We ran DFT-r2SCAN on platinum in an interstitial position (Pt_{i}) in ZrSi2 in Cmcm and found that its Bader charge on Pt is -2.70 e, its local magnetic moment on Pt is 0 Bohr magnetons, its Ω_rel is 19.1 Å^3, its minimum Pt-Si distance is 2.34 Å and its minimum Pt-Zr distance is 2.95 Å.
We ran r2SCAN on r2SCAN+rVV10 geometries on a surface Pt atom (bonded to H and 9 Pt, and to 2 B of the adsorbate; 0.2 Å above the adsorbate-free surface's top heavy atom) beside reacted B2H6 (split into B2H3 (on Pt) and 3 × H (on Pt)) on adsorbate-free Pt (111) facet (coverage 0.94 × 10¹⁴ cm⁻²) (remark: other products may be lower) and found that its ground-state Bader charge of Pt is -0.24 e and its Bader charge on Pt in the core-hole state, including the charge of the hole is -0.15 e.
We ran DFT-r2SCAN on a substitutional platinum impurity at the carbon site (PtC) in Mo2C in Pbcn and found that its Bader charge on Pt is -1.28 e, its local magnetic moment on Pt is 0 Bohr magnetons, its Ω_rel is 15.7 Å^3 and its minimum Pt-Mo distance is 2.34 Å.